DFT results

| crystal | symmetry | functional | static ε_r |
|---|---|---|---|
| cesium tetrachloropalladate(II) | P4/mmm | r²SCAN+rVV10 | 4 |
| antiperovskite Mg₃AsN | - | DFT-HSE06 | 31 |
| beta-BiI | C2/m | r²SCAN+rVV10 | 17 |
| CoTaO4 | I41md | DFT-r2SCAN | 25 |
| ZnLiI₆Br | P1 | DFT-r2SCAN | 9 |
| RbCaRhH6 | F-43m | DFT-r2SCAN | 14 |
| CsYS₂O₆ | Pa3̄ | DFT-r2SCAN | 9 |
| VNbO₅ | P4 | DFT-r2SCAN | 26 |
| TlRbI₃Br | I4mm | DFT-r2SCAN | 15 |
| TlGaS₂O₈ | P3̄ | DFT-r2SCAN | 10 |
| MoLiO₃F | C2/m | DFT-HSE06 | 12 |
| ZrCuLiS₃ | P2₁/m | r²SCAN+rVV10 | 18 |
| bismuth tellurochloride | P6₃mc | r²SCAN+rVV10 | 24 |
| KBiC₂O₆ | C2/c | DFT-HSE06 | 14 |
| LiAuAs2I8 | C2 | DFT-r2SCAN | 13 |
| BeF2 | P1 | r²SCAN+rVV10 | 3 |
| AsTeI | Pnma | r²SCAN+rVV10 | 52 |
| Hg2SCN | C2/m | r²SCAN+D4 | 19 |
| BiKCs₂Br₆ | P2₁/c | r²SCAN+rVV10 | 7 |
| monoclinic double perovskite HfMgLa₂O₆ | - | DFT-r2SCAN | 27 |
| rubidium uranate | I4/mmm | DFT-r2SCAN | 11 |
| TiRb₂As₂ | Ibam | r²SCAN+rVV10 | 15 |
| BaSrHf2O6 | Cmcm | DFT-r2SCAN | 37 |
| RbNa2B3O6 | C2/c | DFT-r2SCAN | 8 |